We ran r2SCAN-D4//ωB97X-D3(BJ) on the gas-phase dissociative ionization e⁻ + RhCp(PMe3) → RhCp⁺ + PMe3 + 2 e⁻ (remark: not checked against measurements; a ground state's spin is unsure) and found that its 0 K thermochemical limit for the reaction is 8.71 eV. When the NO₂ + O channel of gas-phase NO₃ dissociation (parent molecule: the neutral radical of the nitrato ligand) is calculated with PBE0-D3(BJ)//ωB97X-D3(BJ) (remark: not checked against measurements), the dissociation energy at 0 K is 2.22 eV. We ran RPBE//rev-vdW-DF2 on an overlayer of AlF on Al-terminated Al₃Ta(110) (1.4 nm² cell) (remark: not checked against measurements) and found that its average chemisorption or physisorption energy per adsorbate at 0.7 per nm², negative if bound is -1.17 eV and its average chemisorption or physisorption energy per adsorbate at 10.8 per nm², negative if bound is -1.47 eV. When the surface reaction CH₂CH* → CH₂C* + H* on the Si-terminated MnP-type RhSi(011) surface (axes b < a < c) is calculated with RPBE//rev-vdW-DF2 (remark: not checked against measurements), the ΔE of reaction with adsorbates at infinite separation is 0.73 eV. We ran PBEsol (partly with r2SCAN force constants) + T-matrix on a Rh-for-Si substitution in 4H-SiC (4H polytype, hexagonal (h) Si site, charge +1) (remark: not checked against measurements; the defect's scattering is probably a little low; a weak resonance can come from the cell's size; from a small supercell, whose images affect the defect strongly) and found that its resonance frequency for phonon scattering is 4.2 THz. We ran CCSD(T)//ωB97X-D3(BJ) on gaseous BCl2(OH) (name: dichloro(hydroxy)borane) (remark: not checked against measurements; the ion is at best metastable) and found that its adiabatic electron affinity is -0.28 eV and its VDE (anion) is 1.17 eV. When CCHCH(O)CHCC* + O* → CCHCH(O)CCC* + OH* on Ru(10-11) is calculated with harmonic transition-state theory on r2SCAN+rVV10//rev-vdW-DF2 (remark: the same calculation in rev-vdW-DF2 missed its lab check on barriers; the barrier may be too low, as DFT didn't follow the whole path), the log10 of the forward rate constant in site⁻¹ s⁻¹ at 200 °C and unit coverages is -4.9, the log10 of the forward rate constant in site⁻¹ s⁻¹ at 300 °C and unit coverages is -1.7, the log10 of the forward rate constant in site⁻¹ s⁻¹ at 400 °C and unit coverages is 0.6 and the 300 °C reverse rate constant per site at unit coverages, log10(k/s⁻¹) is 5.1. We ran DFT (PBEsol) on the band of the Si-O stretch of O bonded to Hf and Si (mixed with the Hf-O stretch of O bonded to Hf and Si; one mode per cell) at the reacting site after the step O-H* + HfCl4 → O-HfCl3* + HCl on dehydrated amorphous SiO₂ with strained, exposed Si and a free OH density of 1.4 nm⁻² (1.5 nm² cell) (remark: such values missed their lab check in r2SCAN+rVV10; one small patch, and a learned potential made the glass; the product may have lower forms) and found that its harmonic normal-mode frequency is 1020 1/cm. We ran LAK on r2SCAN+rVV10 geometries on 2H-WS₂ (P63/mmc) substitutionally doped with vanadium to 3.7×10²⁰ cm⁻³ (2% of the tungsten sites) (bulk layered crystal, periodic array of neutral dopants, at the undoped r2SCAN+rVV10 lattice, no spin-orbit coupling) (remark: not checked against measurements) and found that its energy of the conduction valley at 0.25 of the way from K to H relative to the band edge (undoped host) is 0.163 eV and its change on doping in the energy of the conduction valley at 0.25 of the way from K to H relative to the band edge is -0.019 eV. We ran PBE0-D3(BJ) on gaseous SnCl3(OMe) and found that its min. d(Sn-Cl) (central atom–ligand) is 2.284 Å, its longest tin-chlorine distance from centre to ligand is 2.300 Å, its Sn-O bond distance, center to ligand is 1.932 Å, its q_IAO of the central Sn is 1.45 e and its Bader partial charge on the Sn centre is 2.17 e. We ran PBEsol + dilute-defect thermodynamics with r2SCAN vibrations on Ti on Si's site in TiSi (Pnma) (remark: not checked against measurements) and found that its lg cd at thermal equilibrium, 400 °C, stoichiometric material, cd per lattice site is -23.3, its base-10 logarithm of the equilibrium number of defects per lattice site at 400 °C in off-stoichiometric material with 0.2 at.% excess silicon is -43.3 and its base-10 logarithm of the equilibrium number of defects per lattice site at 400 °C in off-stoichiometric material with 0.2 at.% excess titanium is -2.7. When the reaction Mo(C6H6)2(g) + 6 O2(g) → Mo(s) + C6H6(g) + 6 CO2(g) + 3 H2(g) is calculated with CCSD(T) with measured sublimation enthalpies, the enthalpy change of the reaction at 298 K is -27.11 eV. When one HF molecule in hydrogenated amorphous silicon, with 10% H (modelled as H12Si108) (at one cell's bottleneck, in a ring of 10 Si atoms, centred 2.08 Å from the nearest atom of the undisturbed glass, closest contact H to Si 2.29 Å) is calculated with transition-state theory on r2SCAN+rVV10 (remark: not checked against measurements; a learned potential made the glass; for the intact gas, which may also react with the glass; uncertain by an order of magnitude or more; a real film may be far more permeable), the log10(P in mol/m/s/Pa) for the given cell, dilute-gas regime, 25 °C is -71.4, the log10(P in mol/m/s/Pa) for the given cell, dilute-gas regime, 200 °C is -50.7 and the log10(P in mol/m/s/Pa) for the given cell, dilute-gas regime, 400 °C is -40.2. When the gas-phase reaction SbH2(tBu) → SbH2 + tBu is calculated with CCSD(T)//PBE0-D3(BJ), the bond-breaking enthalpy at 298 K is 212.7 kJ/mol. When an O atom (bonded to 1 In, 1 Ga and 1 Zn; to 2 In and 1 Ga without the defect; 2.86 Å from the defect) at an O vacancy holding one H (charge -1; as H on metal; the missing O was bonded to 1 In, 1 Ga and 1 Zn; nearest metals Ga at 1.8 Å, Zn at 1.9 Å, In at 2.6 Å, Ga at 2.8 Å and Ga at 3.4 Å) in amorphous InGaZnO4 of low density (5.53 g/cm³) is calculated with LAK on r2SCAN geometries (remark: such values missed their lab check; a learned potential made the glass; metals trap two of the electrons, and in HSE06 such forms are almost never as stable as charge +1), the nuclear quadrupole coupling constant C_Q of ¹⁷O is 3.61 MHz. When HfO₂ (polar orthorhombic Pca2₁) doped with Mg on 3.12% of the cation sublattice and charge-balanced by vacancies on 1.56% of O sites ((111) film at -2% biaxial strain, one quasi-random Hf31MgO63 cell, single domain, axis 1 the long one and 3 along the polarization as counted from fluorite) is calculated with DFT (PBEsol) (remark: not checked against measurements), the piezoelectric coefficient e33 is -1.54 C m⁻², the piezoelectric coefficient e31 is -1.08 C m⁻², the piezoelectric coefficient e32 is -1.41 C m⁻², the piezoelectric coefficient e15 is -0.15 C m⁻² and the piezoelectric coefficient e24 is 0.69 C m⁻². When an O vacancy holding one H in amorphous In-Sn-Zn oxide (In:Sn:Zn = 3:1:2) (Fermi level at the conduction band minimum, against ½O2 and ½H2) is calculated with hybrid DFT (HSE06) (remark: a learned potential made the glass; not checked against measurements; some of its traps are shallow in r2SCAN, and may ionise in a larger cell), the formation energy spread (1σ) over sites at charge -1 is 0.83 eV. When ε1-Cu₃Ge (with the a axis shorter than b) is calculated with RPBE + Boltzmann transport (remark: the same calculation in r2SCAN missed its lab check), the EMFP at 295 K, ∥ a (ρλ product / phonon-limited resistivity) is 11.8 nm, the electron mean free path in the b direction at 295 K, as the ρλ product over the electron-phonon resistivity is 10.4 nm, the EMFP at 295 K, ∥ c (ρλ product / phonon-limited resistivity) is 10.2 nm, the current-weighted electron mean free path along the a axis at 295 K is 12.2 nm, the electron mean free path along [010], weighted by contribution to the current, at 295 K is 10.7 nm and the c-axis electron mean free path at 295 K (current-weighted average) is 10.7 nm. We ran r2SCAN+rVV10 on the reaction Si(nPr)(OMe)3 → Si(nPr)(OMe)2* + OMe* (Si(nPr)(OMe)3 = trimethoxy(propyl)silane) on bare platinum(111) (1.07 nm² cell) (remark: not checked against measurements; its electronic state is in doubt) and found that its ΔE_rxn (separated reactants → adsorbed products) is -0.86 eV. We ran DFT (PBEsol) on Ni at the coincidence interface of Ru(0001) with β-Si3N4(0001) (one solute atom per 1.58 nm², matched at 25:3 surface cells, rotated by 30°, Si3N4 strained by 2.6% and 2.6%) (remark: the same calculation in r2SCAN missed its lab check; an idealized interface, with no sites tried inside the Si3N4) and found that its Rice-Wang embrittlement energy per solute atom, signed negative for embrittlers and positive for cohesion enhancers, solute ending up on the Ru fracture surface is 0.46 eV. When a C atom (bonded to 3 H and S; one of 2 alike) of gaseous dimethyl disulfide (Me2S2) (isolated molecule) is calculated with PBEsol ΔSCF on r2SCAN+rVV10 geometries, the C 1s binding energy (referenced to the vacuum level, calibrated to one measured line) is 291.08 eV and the EB(C 1s) − EB(C 1s of C bonded to 4 H in gas-phase CH₄) is 0.24 eV. We ran rev-vdW-DF2//r2SCAN+rVV10 on the reaction O-[C5H13O2Si]* + Hf(NMe2)4 → O-Hf(NMe2)3* + [C5H13O2Si]NMe2 (Hf(NMe2)4 = tetrakis(dimethylamido)hafnium) at a full inhibitor layer of trimethoxy(propyl)silane (bound by Si(nPr)(OMe)3 + H* → SiC5H13O2* + CH4O; 2.0 per nm²) on a-WO₃ with 4.1 OH/nm² (W native oxide model) (1.46 nm² cell) (remark: not checked against measurements; one patch of a glass that a learned potential made) and found that its ΔE_rxn (separated reactants → separated products) is -0.20 eV. When Hf in place of one Co atom 3.0 Å below the Co/Si-terminated CoSi(100) surface is calculated with r2SCAN+rVV10 on rescaled rev-vdW-DF2 geometries (remark: the same calculation in rev-vdW-DF2 missed its lab check on pure metals; the slab may have a lower magnetic state), the E_seg (vs. equivalent site 4.3 Å deep, negative when this site is preferred) is -1.19 eV. When gaseous MoHF⁻ (sextet, anion of: fluorohydridomolybdenum) is calculated with PBE0-D3(BJ)//ωB97X-D3(BJ), the electronic energy of the quartet relative to the sextet is 0.67 eV.